compound, symmetry, case, method, remark, result
VPt4Si5, P3m1, -, DFT (r2SCAN), -, density of states within about 0.2 eV of the Fermi level 0.335 states/eV per atom
CaTiIrAl, P4/nmm, under biaxial strain of -1.5% in the (110) plane, DFT (PBEsol), "doubtful: the average over energy may be far from the value at the Fermi level itself, and can even change the other way", density of states within about 0.2 eV of the Fermi level 0.334 states/eV per atom
MnIr3Pd, Imm2, with the lattice vectors of MnCo3Pd, DFT (r2SCAN), -, density of states within about 0.2 eV of the Fermi level 0.841 states/eV per atom
D03 Cu3Al, -, -0.5% [111] uniaxial strain, hybrid DFT (HSE06), -, density of states within about 0.2 eV of the Fermi level 0.211 states/eV per atom; mean Fermi velocity 14.91 10⁵ m/s